cubic In2SiF6 (110) (Fm-3m) by r²SCAN+rVV10 => surface formation energy 0.19 J/m^2
tetragonal Li2AcInSe4 (I-42m) by a fit to the RPA's screening (on r²SCAN's bands) => screening wavenumber 1.19 Å⁻¹
nickeline (nickel arsenide), (10-10) face, slab: large by DFT-r2SCAN => Ead of F using r²SCAN 0.19 eV
Pr3AsO6 (P21) by DFT-r2SCAN => D_calc 6.06 g/cm3
hexagonal Sc4As3Se (10-10) (P-6m2) by the study of adsorption in BEEF-vdW (on RPBE's structures) => BEEF-vdW error estimate for E_ads(N) 0.28 eV
Ca4SiTe2 (Pnma) by DFT-r2SCAN => bulk modulus B 34 GPa
monoclinic Al2Te3 (aluminum telluride) (Cc), (010) face by r²SCAN+rVV10 => ionisation energy 5.27 eV
orthorhombic LuTi2N2 (Immm) by DFT-PBEsol => V/N 12.8 Å³/atom
TiO2 (Pmmn) by DFT-HSE06 => ΔHf -3.14 eV/atom [experiment: TiO2 (TiO2 type): formation enthalpy = -945 kJ/mol, or -3.26 eV/atom]
tetragonal CdGeN2 (cadmium germanium nitride) (I-42d) by DFT-r2SCAN => D_calc 6.78 g/cm3, energy above the convex hull of competing phases 10 meV/atom, E_coh 3.73 eV/atom
monoclinic Cd2Zn2PSe2I (Pc), lithium substituting for zinc (Li_Zn) by r²SCAN+rVV10, against HSE06's band edges => acceptor transition level relative to the valence band maximum 0.78 eV, min(ET − EV, EC − ET) for the deepest defect level 0.78 eV
Pu2C3-type lanthanum sesquicarbide (310) by DFT-r2SCAN (remark: perhaps lowered by a distortion) => surface formation energy 0.78 J/m^2